Task: estimate the r²SCAN+rVV10 result for the oxygen vacancy (V_O) close to the interface of SnO(001) with amorphous Al₂O₃ (4.9 Å into the amorphous Al2O3 from interface 2, at a site bonded to 3 Al) (remark: one site in one model; shallow levels aren't counted; a lower structure may be missing).
Answer: stable charge across the gap of SnO 2 e